First-principles data

r²SCAN predicts that Au5 Ba6 (Immm, No. 71) has an electrons per atom (filled shells, Ba 5p) of 6.0, a band centre from the Fermi level (filled shells, Ba 5p) of -14.44 eV, an electrons per atom (filled shells, Au 5d) of 9.8 and a band centre from the Fermi level (filled shells, Au 5d) of -4.62 eV.

r2SCAN+rVV10 shifted to the HSE06 gap gives CsCeCdS3 (Cmcm) a refractive index at 589 nm (along a) of 2.08, a refractive index at 589 nm (along b) of 1.99 and a refractive index at 589 nm (along c) of 2.07.

r²SCAN predicts that Pd1 Rh4 Ta3 (Pmma, No. 51) has a mean Bader charge (Ta) of 1.24 e, a mean Bader charge (Rh) of -0.81 e and a mean Bader charge (Pd) of -0.48 e.

r²SCAN predicts that Fr3 O8 Os2 (R-3m, No. 166) has a calculated band gap of 0.0 eV.

r2SCAN+U shifted to the HSE06 gap gives Cr1 Mg14 O16 V1 (P4/mmm, No. 123) a refractive index at 589 nm (across c) of 1.73 and a refractive index at 589 nm (along c) of 1.74.

r2SCAN+rVV10 predicts that ordered Rb0.2K0.8Cl (C2/m, No. 12) has a mean electron mass of 0.45 m_e.

r2SCAN+U gives Mo3 Ni2 O8 (P63mc, No. 186) a bulk over shear modulus of 3.09, a longitudinal sound speed of 6.63 km/s, a transverse sound speed of 3.15 km/s, a mean sound speed of 3.55 km/s, a Debye temperature of 476 K and a minimum lattice thermal conductivity of 1.5 W/(m K).

r2SCAN+rVV10 gives Te4 Y3 (I4/mmm, No. 139) an interband ε2 (3 eV) of 6.3 and an interband ε2 (5 eV) of 6.9.

r²SCAN predicts that Cu2 O4 P1 (P-1, No. 2) has an elastic constant (C24) of -5.7 GPa, an elastic constant (C25) of 6.9 GPa, an elastic constant (C26) of -9.4 GPa, an elastic constant (C34) of -3.8 GPa, an elastic constant (C35) of 14.0 GPa and an elastic constant (C36) of -8.5 GPa.

r2SCAN+rVV10 gives C5H7BrO2 (P212121, No. 19) a gap slope with pressure of -88.8 meV/GPa, a calculated gap slope with log volume of 1.09 eV, a calculated least direct gap slope with log volume of 0.85 eV and a hydrostatic bulk modulus of 12.3 GPa.

r²SCAN predicts that B1 Fe1 Rh2 (Pnma, No. 62) has a site moments (Fe) of 3.27 μB, a site moments (Rh) of 0.51 μB and a site moments (B) of -0.05 μB.

r²SCAN gives La2RuSn4 (Amm2) an absorption of a small sphere in water (400 to 700 nm) of 15 μm²/μm³ and an absorption of a small sphere in water (700 to 1350 nm) of 5.5 μm²/μm³.

r²SCAN predicts that UCu2P2 (P-3m1) has an interband ε2 (3 eV) of 12 and an interband ε2 (5 eV) of 10.

r²SCAN predicts that Ga5 La4 Pt2 (P2/m, No. 10) has a states at the Fermi level per eV per atom of its element (La 5d) of 0.78, a states at the Fermi level per eV per atom of its element (La 4f) of 0.11, a states at the Fermi level per eV per atom of its element (Pt 5d) of 0.16, a states at the Fermi level per eV per atom of its element (Ga 4s) of 0.036 and a states at the Fermi level per eV per atom of its element (Ga 4p) of 0.53.

r2SCAN shifted to the HSE06 gap gives As1 La3 O7 (Cmcm, No. 63) an onset of direct absorption at 1 per μm of 4.44 eV, a calculated onset above band gap of 0.35 eV, an onset of direct absorption at 10 per μm of 5.06 eV, a direct absorption at 589 nm of 0.00 per μm and an efficiency of an ideal solar cell 0.5 μm thick by direct absorption of 0.0 %.

r2SCAN+rVV10 predicts that hafnium tritelluride (Cmcm, No. 63) has a states at the Fermi level of 0.26 per eV per atom.

r²SCAN predicts that Ag1 O5 P1 Sn1 (C2/c, No. 15) has an electron mass (along b) of 0.37 m_e, an electron mass (at 2° from c) of 0.39 m_e and an electron mass (at 2° from the normal to the bc plane) of 0.47 m_e.

r²SCAN predicts that Mg2Ni2PtZn5 (P4/mbm) has an energy of formation of -0.3 eV/atom.

r²SCAN gives O5 Tl4 W1 (I4/m, No. 87) an electron density of states mass of 3.8 m_e, an effective density of conduction states at 300 K of 1.9e+20 per cm³, a distance to the next conduction band of 0.05 eV, a hole mass of 0.75 m_e, a hole density of states mass of 1.2 m_e and an effective density of valence states at 300 K of 3.4e+19 per cm³.

r2SCAN+rVV10 gives Na2Cu(CO3)2·3H2O (P21/c, No. 14) a net moment of 0.1 μB/atom.

r2SCAN+rVV10 predicts that ordered Sr4As2.5P0.5 (I-4, No. 82) has a states at the Fermi level of 0.88 per eV per atom.

r2SCAN+rVV10 predicts that K2CeBiS4 (P2/m) has an electron mass (along b) of 0.23 m_e, an electron mass (at 5° from the normal to the bc plane) of 0.81 m_e and an electron mass (at 5° from c) of 2.9 m_e.

r²SCAN predicts that AuZn2Sn4 (R-3m) has a colour CIELAB (L*) of 90, a colour CIELAB (a*) of 1, a colour CIELAB (b*) of 3 and a colour CIELAB (C*) of 3.

r²SCAN gives Zr12Co6In (Im-3) a unscreened plasma energy of free electrons of 2.04 eV, a lowest plasmon of 16.30 eV, a sunlight absorbed by an opaque piece of 41 %, a daylight through a 10 nm film of 20 % and a mean interband ε2 from 800 to 2500 nm of 46.